DFT results

the Pd3Au3Cu2 (100) surface [Immm] (5.9 Å film) was studied in DFT (PBEsol), where its DOS near E_F (about ±0.2 eV) equals 0.634 states/eV per atom.

Li6Be3Si2Ge [Imm2] was studied in WC (remark: doubtful: the gap is so narrow that the bands may be inverted), where its electron effective mass m* equals 0.43 m₀.

B1 CaSe was studied in SevenNet-0 (machine-learned potential), where its mean atomic volume equals 26.5 Å³/atom.

Within DFT (PBEsol), AgZnPSO3 [P1] is found to have a mean atomic volume of 15.7 Å³/atom.